First-principles data

diamond cubic silicon in Fd-3m, No. 227, Ta at a substitutional site, charge -1, spin 1, about Td symmetry, nucleus: Si with 4 Si at 2.36 Å, 6.67 Å from the atom with the most spin, mean of 12 alike
functional: hybrid DFT (HSE06)
remark: the isotropic part lacks core polarization
²⁹Si A-tensor principal component of least magnitude: -1.19 MHz
²⁹Si A-tensor principal component of second-largest magnitude: -1.24 MHz
²⁹Si A-tensor eigenvalue of greatest magnitude: -1.37 MHz